Relaxed structures from a DFT study of the aqueous cleavage of the Si-O bond of Si(OH)2-O in the ring Si(OH)2O(SiH2O)3 (a cluster model of SiO2) by HF with H3PO4; 3 further explicit waters, its parts already together

They can include metastable forms and fragments. Learned potentials proposed many of the starting structures.

The reactants' complex (1 F, 18 H, 13 O, 1 P and 4 Si atoms, singlet), relaxed in B3LYP-D4 in a continuum of water:
37
pbc="F F F"
O 3.773 -1.21 -0.596
Si 2.231 -0.685 -0.537
O 1.964 0.319 0.723
O 1.852 0.159 -1.869
Si 0.854 0.958 -2.882
O -0.704 0.457 -2.653
Si -1.621 -0.919 -2.715
O -0.802 -2.161 -2.055
Si 0.143 -2.993 -1.017
O 1.324 -2.022 -0.432
F 1.816 -0.52 3.12
O -1.424 1.492 2.728
P -1.381 1.302 1.244
O -0.101 1.921 0.567
O -2.58 2.027 0.572
O -1.446 -0.208 0.833
O -0.467 -1.798 2.596
O 0.632 1.261 4.172
O -2.386 2.63 -1.903
H 4.494 -0.563 -0.57
H 1.966 -0.035 1.664
H 0.886 2.401 -2.59
H 1.268 0.648 -4.264
H -1.885 -1.25 -4.129
H -2.859 -0.646 -1.966
H 0.763 -4.109 -1.756
H -0.667 -3.471 0.119
H 0.427 -1.438 2.816
H -0.215 1.392 3.587
H 0.727 1.349 0.637
H -2.516 2.255 -0.428
H -0.319 -2.699 2.273
H -1.058 -0.867 1.518
H 1.149 2.084 4.128
H 1.214 0.459 3.712
H -3.233 2.554 -2.371
H -1.819 1.926 -2.279

The products' complex (1 F, 18 H, 13 O, 1 P and 4 Si atoms, singlet), relaxed in B3LYP-D4 in a continuum of water:
37
pbc="F F F"
O 0.626 -1.792 -0.096
Si 0.281 -1.413 1.432
O -0.189 0.132 1.624
O 1.524 -1.813 2.383
Si 3.118 -1.511 2.659
O 3.695 -0.542 1.477
Si 4.103 -0.238 -0.08
O 3.14 0.929 -0.689
Si 2.098 2.188 -0.679
O 0.551 1.646 -0.472
F -0.952 -2.298 1.971
O -2.642 -1.562 -1.951
P -1.827 -0.374 -2.53
O -0.437 -0.253 -1.977
O -1.845 -0.757 -4.065
O -2.634 0.951 -2.408
O -3.449 -1.55 0.444
O -2.845 0.847 1.591
O -2.149 2.501 -0.478
H 0.199 -1.286 -0.84
H 0.093 0.784 0.93
H 3.248 -0.802 3.944
H 3.83 -2.804 2.655
H 5.499 0.242 -0.102
H 3.925 -1.46 -0.89
H 2.367 3.077 0.467
H 2.228 2.878 -1.979
H -2.483 2.015 0.316
H -2.945 -1.522 -0.956
H -2.423 1.591 -1.606
H -1.318 -0.174 -4.638
H -2.893 -2.154 0.962
H 0.178 0.995 -1.14
H -1.915 0.608 1.81
H -3.26 1.12 2.424
H -3.321 -0.665 0.874
H -1.174 2.466 -0.388

An intermediate (1 F, 18 H, 13 O, 1 P and 4 Si atoms, singlet), relaxed in B3LYP-D4 in a continuum of water:
37
pbc="F F F"
O -2.403 0.822 1.86
Si -1.498 0.753 0.466
O -2.129 0.749 -1.105
O 0.158 0.764 0.547
Si 1.477 0.519 1.449
O 1.407 -0.968 2.188
Si 0.575 -1.692 3.419
O -0.968 -1.964 2.957
Si -1.974 -2.103 1.658
O -1.576 -1.026 0.495
F -1.508 2.495 0.353
O 0.82 -0.262 -2.973
P 0.757 1.222 -3.1
O -0.684 1.814 -2.948
O 1.245 1.713 -4.526
O 1.719 1.973 -2.141
O 2.034 -2.785 0.062
O 0.781 3.641 -0.486
O 0.012 -2.006 -1.316
H -2.592 1.717 2.175
H -2.387 -0.132 -1.416
H 2.662 0.497 0.576
H 1.576 1.544 2.511
H 0.561 -0.797 4.593
H 1.25 -2.974 3.694
H -3.353 -1.932 2.151
H -1.787 -3.446 1.065
H 1.968 -3.717 0.325
H 0.319 -1.262 -1.956
H -1.275 1.402 -2.225
H 0.856 1.235 -5.279
H 1.956 -2.274 0.893
H 1.319 2.675 -1.49
H -0.069 3.269 -0.153
H 0.552 4.488 -0.899
H 0.829 -2.34 -0.793
H -0.632 -1.612 -0.632

The reactants' complex (1 F, 18 H, 13 O, 1 P and 4 Si atoms, singlet), relaxed in B3LYP-D4 in a continuum of water:
37
pbc="F F F"
O 0.569 0.871 -0.571
Si 1.473 -0.462 -0.884
O 2.704 -0.645 0.147
O 2.066 -0.291 -2.392
Si 1.629 0.321 -3.855
O 0.007 0.185 -4.028
Si -1.376 -0.692 -4.009
O -1.326 -1.805 -2.815
Si -0.695 -2.636 -1.558
O 0.482 -1.752 -0.837
F 2.135 -2.097 2.242
O -2.013 1.8 1.823
P -2.376 0.443 1.124
O -2.028 0.581 -0.404
O -3.95 0.369 1.167
O -1.8 -0.757 1.777
O 0.365 -0.973 3.316
O 1.507 1.439 3.912
O 0.516 2.406 1.597
H 0.701 1.431 0.242
H 2.55 -1.198 0.956
H 1.972 1.754 -3.919
H 2.324 -0.465 -4.892
H -1.521 -1.397 -5.299
H -2.496 0.234 -3.758
H -0.097 -3.889 -2.062
H -1.763 -2.897 -0.577
H 1.298 -1.584 2.731
H -1.04 2.082 1.754
H -1.042 0.71 -0.574
H -4.425 1.108 0.745
H -0.425 -0.844 2.72
H 0.707 -0.077 3.557
H 1.206 1.9 4.712
H 2.47 1.356 4.009
H 0.96 2.125 2.438
H 0.733 3.342 1.465
